1. GaN, B-Mn pair (B_Ga–Mn_Ga), charge +1, spin 3/2, about C1 symmetry, nucleus: Ga with 4 N at 1.93 to 2.01 Å, 3.17 Å from the atom with the most spin: r²SCAN on HSE06 geometries quadrupole coupling eQVzz/h of ⁶⁹Ga 21.8 MHz, net spin on the atom (in its Voronoi cell) 0.007 electrons
2. amorphous multicomponent oxide with In, Ga and Zn cations in a mole ratio of 3:2:1, O atom (bonded to 3 In, 1 Ga and 1 Zn; 3.67 Å from the defect) at interstitial H (charge -1; as H on metal; nearest metals In at 1.8 Å, In at 2.2 Å, Zn at 2.8 Å, In at 3.2 Å and Ga at 3.4 Å): r²SCAN (remark: such values missed their lab check; a learned potential made the glass; usually not the lowest form at this charge) quadrupole coupling C_Q of ¹⁷O -2.72 MHz, field-gradient asymmetry η 0.66